Compound; Space group; Case; Method; Remark; Result
GaAgAu₂; I4/mmm, no. 139; -; WC; without LO-TO splitting; highest optical phonon frequency at Γ 173 1/cm
CdLiKS₂; P3m1, no. 156; -; PET-MAD-S 1.6 (machine-learned potential); -; K0 37 GPa
CuMg₂Sr; R3m, no. 160; at the lattice parameters of SrMg₂Pt; WC; -; "N(E) within ~0.2 eV of EF 0.657 states/eV per atom; mean carrier speed at the Fermi energy 5.545 10⁵ m/s"
Au₂LiNaF₈; C2/m, no. 12; -; SevenNet-0 (machine-learned potential); -; lowest q = 0 optical phonon frequency ν_opt (minus sign if imaginary) 34.10 1/cm